{"formula": "Lu6AuCd", "sg": "Pm-3, cubic", "case": "pressure: 2 GPa", "xc": "GGA-PBEsol", "calculated band gap [eV]": 0.00}